First-principles data

intermetallic Sr₂NiCuAl₄ in Amm2, orthorhombic / r2SCAN / 3d orbital population per Ni atom (occupied states): 9.0 / mean energy of the filled nickel 3d states measured from the Fermi level: -2.01 eV / 3d orbital population per Cu atom (occupied states): 9.7 / mean energy of the filled copper 3d states measured from the Fermi level: -3.74 eV / 3p orbital population per Al atom (occupied states): 2.6 / mean energy of the filled aluminum 3p states measured from the Fermi level: -2.63 eV
intermetallic CeIr₃ in R3̄m, rhombohedral / r2SCAN / 5d orbital population per Ce atom (occupied states): 2.4 / mean energy of the filled cerium 5d states measured from the Fermi level: -3.04 eV / 4f orbital population per Ce atom (occupied states): 1.1 / mean energy of the filled cerium 4f states measured from the Fermi level: -0.98 eV / 5d orbital population per Ir atom (occupied states): 7.8 / mean energy of the filled iridium 5d states measured from the Fermi level: -3.15 eV
intermetallic Ba₄AgGa in P4/mmm, tetragonal / r2SCAN+rVV10 / 5p orbital population per Ba atom (occupied states): 6.0 / mean energy of the filled barium 5p states measured from the Fermi level: -14.34 eV / 4d orbital population per Ag atom (occupied states): 9.9 / mean energy of the filled silver 4d states measured from the Fermi level: -4.79 eV / 4s orbital population per Ga atom (occupied states): 1.7 / mean energy of the filled gallium 4s states measured from the Fermi level: -5.59 eV
paracelsian (Al₂BaO₈Si₂) / r2SCAN / 2p orbital population per O atom (occupied states): 5.2 / mean energy of the filled oxygen 2p states measured from the valence band edge: -2.22 eV
C₂CoLi₆NiO₁₄P₂ in Pm, monoclinic / r2SCAN+U / 3d orbital population per Ni atom (occupied states): 8.2 / mean energy of the filled nickel 3d states measured from the valence band edge: -2.55 eV / 3d orbital population per Co atom (occupied states): 7.2 / mean energy of the filled cobalt 3d states measured from the valence band edge: -2.09 eV / 2p orbital population per C atom (occupied states): 1.4 / mean energy of the filled carbon 2p states measured from the valence band edge: -6.37 eV
B₂F₈Mg in C2/m, monoclinic / r2SCAN+rVV10 / 2p orbital population per B atom (occupied states): 0.8 / mean energy of the filled boron 2p states measured from the valence band edge: -4.61 eV / 2p orbital population per F atom (occupied states): 5.6 / mean energy of the filled fluorine 2p states measured from the valence band edge: -2.28 eV
intermetallic Mg₃Ga₂Sn in P4/mmm, tetragonal / r2SCAN / 4s orbital population per Ga atom (occupied states): 1.6 / mean energy of the filled gallium 4s states measured from the Fermi level: -5.98 eV / 4p orbital population per Ga atom (occupied states): 2.8 / mean energy of the filled gallium 4p states measured from the Fermi level: -2.98 eV / 5s orbital population per Sn atom (occupied states): 1.7 / mean energy of the filled tin 5s states measured from the Fermi level: -7.24 eV
La₂YPt₄Ge₃ (lanthanum yttrium platinum germanide) in P4̄m2, tetragonal / r2SCAN / 5d orbital population per Pt atom (occupied states): 9.0 / mean energy of the filled platinum 5d states measured from the Fermi level: -3.72 eV / 4s orbital population per Ge atom (occupied states): 1.4 / mean energy of the filled germanium 4s states measured from the Fermi level: -9.15 eV / 4p orbital population per Ge atom (occupied states): 2.9 / mean energy of the filled germanium 4p states measured from the Fermi level: -3.50 eV
intermetallic Yb₂Au₃In₅ in Cmc2₁, orthorhombic / r2SCAN / 5s orbital population per In atom (occupied states): 1.1 / mean energy of the filled indium 5s states measured from the Fermi level: -5.70 eV / 5p orbital population per In atom (occupied states): 2.1 / mean energy of the filled indium 5p states measured from the Fermi level: -3.17 eV
AsO₃Sc in C2/c, monoclinic / r2SCAN / 3d orbital population per Sc atom (occupied states): 1.1 / mean energy of the filled scandium 3d states measured from the valence band edge: -3.25 eV / 4s orbital population per As atom (occupied states): 1.4 / mean energy of the filled arsenic 4s states measured from the valence band edge: -6.55 eV / 4p orbital population per As atom (occupied states): 1.7 / mean energy of the filled arsenic 4p states measured from the valence band edge: -3.57 eV
RbCuVTe3 in P21/m / r2SCAN+rVV10 / 5s orbital population per Te atom (occupied states): 1.8 / mean energy of the filled tellurium 5s states measured from the valence band edge: -11.00 eV / 5p orbital population per Te atom (occupied states): 4.7 / mean energy of the filled tellurium 5p states measured from the valence band edge: -2.53 eV
ScTiGe (scandium titanium germanide) in I4/mmm, tetragonal / r2SCAN / 3d orbital population per Sc atom (occupied states): 1.8 / mean energy of the filled scandium 3d states measured from the Fermi level: -1.63 eV / 3d orbital population per Ti atom (occupied states): 2.9 / mean energy of the filled titanium 3d states measured from the Fermi level: -1.59 eV / 4s orbital population per Ge atom (occupied states): 1.4 / mean energy of the filled germanium 4s states measured from the Fermi level: -8.81 eV
Ra₂HfSnO₆ (radium hafnium tin oxide) in Fm3̄m, cubic / r2SCAN / 2p orbital population per O atom (occupied states): 5.2 / mean energy of the filled oxygen 2p states measured from the valence band edge: -1.58 eV
Pd₅InGe (palladium indium germanide) in P4/mmm, tetragonal / r2SCAN / 4d orbital population per Pd atom (occupied states): 9.3 / mean energy of the filled palladium 4d states measured from the Fermi level: -2.69 eV / 5s orbital population per In atom (occupied states): 1.1 / mean energy of the filled indium 5s states measured from the Fermi level: -6.00 eV / 5p orbital population per In atom (occupied states): 1.9 / mean energy of the filled indium 5p states measured from the Fermi level: -3.49 eV
CsYHgF₆ (cesium yttrium mercury fluoride) in Imma, orthorhombic / r2SCAN / 2p orbital population per F atom (occupied states): 5.7 / mean energy of the filled fluorine 2p states measured from the valence band edge: -2.51 eV
Sr2SnGe3 in Pnma / r2SCAN / 4p orbital population per Ge atom (occupied states): 3.3 / mean energy of the filled germanium 4p states measured from the Fermi level: -2.67 eV
intermetallic LaMgIn₂ in Fm3̄m, cubic / r2SCAN / 5d orbital population per La atom (occupied states): 2.5 / mean energy of the filled lanthanum 5d states measured from the Fermi level: -2.64 eV / 4f orbital population per La atom (occupied states): 0.2 / mean energy of the filled lanthanum 4f states measured from the Fermi level: -0.92 eV / 5s orbital population per In atom (occupied states): 1.3 / mean energy of the filled indium 5s states measured from the Fermi level: -5.54 eV
FrLiF₂ (francium lithium fluoride) in C2/c, monoclinic / r2SCAN / 2p orbital population per F atom (occupied states): 5.9 / mean energy of the filled fluorine 2p states measured from the valence band edge: -0.65 eV
Ba₂AuAs₂ (barium gold arsenide) in C2/m, monoclinic / r2SCAN+rVV10 / 5p orbital population per Ba atom (occupied states): 6.0 / mean energy of the filled barium 5p states measured from the Fermi level: -13.95 eV / 5d orbital population per Au atom (occupied states): 9.7 / mean energy of the filled gold 5d states measured from the Fermi level: -5.18 eV / 4s orbital population per As atom (occupied states): 1.8 / mean energy of the filled arsenic 4s states measured from the Fermi level: -10.79 eV
La₂YMgTe₅ (lanthanum yttrium magnesium telluride) in Cmc2₁, orthorhombic / r2SCAN+rVV10 / 5d orbital population per La atom (occupied states): 1.9 / 4f orbital population per La atom (occupied states): 0.2 / mean energy of the filled lanthanum 4f states measured from the Fermi level: -2.46 eV / 4d orbital population per Y atom (occupied states): 2.0 / 5s orbital population per Te atom (occupied states): 1.7 / mean energy of the filled tellurium 5s states measured from the Fermi level: -12.29 eV
NaO₆Rb₃Se₂ in P3̄m1, trigonal / r2SCAN / 4p orbital population per Rb atom (occupied states): 6.0 / mean energy of the filled rubidium 4p states measured from the valence band edge: -9.02 eV / 4p orbital population per Se atom (occupied states): 2.2 / mean energy of the filled selenium 4p states measured from the valence band edge: -4.47 eV / 2p orbital population per O atom (occupied states): 5.0 / mean energy of the filled oxygen 2p states measured from the valence band edge: -1.97 eV
AgBi₂O₄ (silver bismuth oxide) in P4/ncc, tetragonal / r2SCAN / 2p orbital population per O atom (occupied states): 5.0 / mean energy of the filled oxygen 2p states measured from the valence band edge: -3.34 eV
intermetallic Ca₆Cu₂Zn in Immm, orthorhombic / r2SCAN / 3d orbital population per Cu atom (occupied states): 9.9 / mean energy of the filled copper 3d states measured from the Fermi level: -3.04 eV / 3d orbital population per Zn atom (occupied states): 10 / mean energy of the filled zinc 3d states measured from the Fermi level: -7.05 eV
CeOSe in P4/nmm / r2SCAN / 5d orbital population per Ce atom (occupied states): 1.5 / mean energy of the filled cerium 5d states measured from the valence band edge: -3.87 eV / 4f orbital population per Ce atom (occupied states): 1.0 / mean energy of the filled cerium 4f states measured from the valence band edge: -1.96 eV / 2p orbital population per O atom (occupied states): 4.6 / mean energy of the filled oxygen 2p states measured from the valence band edge: -4.30 eV